Simulation summary

HSE gives Hf on La's site next to a vacancy of O in hexagonal La2O3 [P-3m1] (charge 0, spin 1/2, on the O site with 4 La at a mean 2.39 Å, about Cs symmetry, nucleus: La with 7 O at 2.36 to 2.69 Å, 3.9 Å from the atom with the most spin, mean of 2 alike) (remark: hardly checked against measurements for such a metal; this charge is never the stable one; the orbital term is left out, and may be large; the isotropic part lacks core polarization) an isotropic ¹³⁹La hyperfine coupling a of 7.70 MHz and an axial ¹³⁹La hyperfine coupling b (A∥ = a + 2b) of 0.40 MHz.